DFT results

1. splitting of surface-bound NO into adsorbed nitrogen and oxygen atoms on Al/Sc-terminated Al3Sc(111): rev-vdW-DF2 (remark: this method missed its lab check) activation energy from the adsorbed reactant 0.22 eV